Computed values

gaseous nitrogen trifluoride (NF3), N atom (bonded to 3 F), molecule in vacuo
functional: all-electron r²SCAN ΔSCF on r²SCAN+rVV10 geometries
core-level N 1s binding-energy shift (relative to N bonded to 3 H in gaseous NH3): 8.73 eV

sphalerite-type AlN with Sr and Ge occupying 12.5% and 12.5% of the cation sublattice, respectively, zero pressure, one Al36Sr6Ge6N48 SQS
functional: HSE06 on r²SCAN+rVV10 geometries
remark: this method missed its lab check
calculated band gap (counting any defect levels): 3.0 eV

theta-aluminum oxide, silicon dopant on an aluminum site, Al site surrounded by 4 O atoms averaging 1.77 Å away, m_tot(q = 0) = 1 μB, m_tot(q = -1) = 0 μB
functional: DD-r²SCAN
remark: one charge is never the lowest (negative U); a lower electronic state was found; such values missed their lab check
emission width at 0 K (hole capture at charge -1): 0.93 eV

bare GaAs(110), surface Ga atom (bonded to 3 As, and to N of the adsorbate; 0.1 Å below the adsorbate-free surface's top heavy atom) beside the adsorbed product of the step NH3 → NH2* + H* (NH3 dissociates at a bond to H), coverage 0.74 per nm²
functional: r²SCAN on r²SCAN+rVV10 geometries
remark: the product may have lower forms
Bader charge of Ga (ground state): 1.02 e
Bader charge of Ga (with the core hole, counting its charge): 1.05 e

platinum dialuminide [Fm-3m, cubic], fluorite lattice, pulled along [221], free to deform laterally and in shear
functional: r²SCAN
strain energy (at 1% tensile strain): 0.7 meV/atom
strain energy (at 2.5% tensile strain): 4.3 meV/atom
strain energy (at 5% tensile strain): 17.1 meV/atom
strain energy (at 7.5% tensile strain): 37.6 meV/atom
strain energy (at 10% tensile strain): 63.9 meV/atom

4H-SiC [P63mc], Sc on Si's site, 4H polytype, charge 0, spin 1/2, on the quasi-cubic site of Si, about Cs symmetry, nucleus: Sc with 4 C at 2.10 to 2.16 Å, part of the defect, 2.16 Å from the atom with the most spin
functional: DD-PBE0 on HSE06 geometries
remark: transition-metal guests' couplings missed their lab check
isotropic ⁴⁵Sc hyperfine coupling a: -3.04 MHz
axial ⁴⁵Sc hyperfine coupling b (A∥ = a + 2b): 29.3 MHz

α-quartz SiO2 [P3221], Hf on Si's site next to interstitial Li, charge 0, spin 1/2, about C2 symmetry, nucleus: O with 1 Si at 1.60 Å and 1 Hf at 1.94 Å, 1.94 Å from the atom with the most spin, mean of 2 alike
functional: HSE06
remark: this charge is never the stable one
net p spin on the atom (in its PAW sphere): -0.001 electrons

antipolar orthorhombic Pbca ZrO2 with cation fractions of 6.25% calcium and 6.25% molybdenum, zero pressure, one Zr28Ca2Mo2O64 SQS
functional: r²SCAN+rVV10
remark: not checked against measurements
shortest edge of the pseudocubic cell: 5.037 Å
middle edge of the pseudocubic cell: 5.093 Å
longest edge of the pseudocubic cell: 5.256 Å

reaction Rh(EtCp)(cod)* → Rh(cyclo[C(CHCH3)CHCHCHCH])(cod)* + H* on Rh(211) precovered with 11.2 H per nm², 1.78 nm² cell, cod: 1,5-cyclooctadiene
functional: optB88-vdW//rev-vdW-DF2
remark: the same calculation in rev-vdW-DF2 missed its lab check on clean surfaces' barriers; an adsorbate's ring lies on the surface, and has nearly left its metal
activation barrier from the adsorbed reactant: 0.74 eV

step cyclo[C(CH3)(SiH3)CHCHCHCH]* → (C5H4CH3)* + SiH3* on Si-terminated ZrSi2(021) (axes c < a < b)
functional: harmonic transition-state theory on RPBE//rev-vdW-DF2
remark: the reactant is unbound in this method, so this means little
log10 of the forward rate constant in s⁻¹ (200 °C): 6.8
log10 of the forward rate constant in s⁻¹ (300 °C): 8.0
log10 of the forward rate constant in s⁻¹ (400 °C): 8.8

Si-substituted Pca2₁ Hf0.25Zr0.75O2, 6.25% of cation sites, zero pressure, one Zr23Hf7Si2O64 SQS
functional: LDA
remark: not checked against measurements; a more distorted form of the stress-free polar phase is lower; uncertain, as one strain is very soft
Hill bulk modulus: 209 GPa
Hill shear modulus: 89 GPa

non-bridging O bonded to one Si, replaced by Cl, near the interface of a-SiO2 on single-layer MoS2, a-SiO2 side of interface 1, d = 1.5 Å
functional: r²SCAN+rVV10
remark: one site in one model; shallow levels aren't counted
stable charge across the gap of monolayer MoS2: 0.00 e